| formula | case | method | remark | mean Cl-Si ICOHP (added Cl bonded to 1 Si) [eV] | mean Cl-Si bond order ICOBI (added Cl bonded to 1 Si) |
|---|---|---|---|---|---|
| initially bare 4H-SiC(11-20), after adsorbing 3.7 Cl per nm² | 1.07 nm² cell | r²SCAN+rVV10 | from a provisional projection | -7.56 | 0.87 |
| initially bare Si(111)-(2×2) adatom–rest-atom surface after adsorption of 0.7 HCl per nm² | surface unit cell of 1.53 nm² | r²SCAN+rVV10 | a rebuilt layer, which a real surface needn't reach; from a provisional projection | -6.71 | 0.86 |